Calculated properties

Task: estimate the PBEsol result for a neutral hydrogen interstitial defect in Zn2STe (Cm) (36-atom cell).
Answer: largest atomic shift in the host crystal 0.698 Å

Q: What does r2SCAN give for a neutral hydrogen interstitial defect in Ga2In4PdLa (P4/mmm) (32-atom cell)?
A: The largest atomic shift in the host crystal is 0.169 Å.

Q: What does r2SCAN give for a neutral F interstitial in CsLiHgF6 (P312) (27-atom cell)?
A: The largest atomic shift in the host crystal is 2.058 Å.

Q: What does r2SCAN+rVV10 give for a neutral native lead interstitial in lead dichloride (Fm-3m) (24-atom cell)?
A: The largest atomic shift in the host crystal is 1.519 Å.

Q: What does r2SCAN give for a neutral B interstitial in CaLa3Pd12 (P4/mmm) (32-atom cell)?
A: The largest atomic shift in the host crystal is 0.093 Å.

Task: estimate the r2SCAN result for a neutral fluorine interstitial defect in ZnMgO2 (P2/m) (32-atom cell).
Answer: largest atomic shift in the host crystal 0.468 Å

Task: estimate the PBEsol result for a neutral hydrogen interstitial defect in CdTlSbCl6 (P312) (27-atom cell).
Answer: largest atomic shift in the host crystal 0.958 Å

Task: estimate the r2SCAN result for a neutral O vacancy (next to 2 Ir) in Lu2Ir2O7 (Fd-3m) (44-atom cell).
Answer: largest atomic shift in the host crystal 0.294 Å

Task: estimate the r2SCAN+D3(BJ) result for a neutral native hydrogen interstitial in alpha-CuP2O4H4 (44-atom cell).
Answer: largest atomic shift in the host crystal 0.549 Å

Q: What does r2SCAN give for a neutral lithium interstitial defect in Al4N2PAs (P3m1) (32-atom cell)?
A: The largest atomic shift in the host crystal is 0.322 Å.

Q: What does r2SCAN give for a neutral oxygen interstitial defect in rhombohedral sodium azide (32-atom cell)?
A: The largest atomic shift in the host crystal is 1.228 Å.

Task: estimate the r2SCAN result for a neutral Sn interstitial in SnSi5 (Cmc21) (36-atom cell).
Answer: largest atomic shift in the host crystal 0.102 Å

Q: What does r2SCAN give for a neutral native fluorine interstitial in RhAgF4 (P21/c) (24-atom cell) (remark: doubtful: a label or description may not fit the structure that was computed)?
A: The largest atomic shift in the host crystal is 2.136 Å.

Q: What does r2SCAN give for a neutral Au vacancy in MgYAu2 (P4/mmm) (32-atom cell)?
A: The largest atomic shift in the host crystal is 0.194 Å.

Task: estimate the r2SCAN result for a neutral missing lead atom (site 3 of 7) in Pb7SSe4Te2 (I4mm) (28-atom cell).
Answer: largest atomic shift in the host crystal 0.975 Å

Task: estimate the r2SCAN result for neutral antisite gallium on the aluminum sublattice (9-fold site) in Al2GaCa2 (C2/m) (30-atom cell).
Answer: largest atomic shift in the host crystal 0.038 Å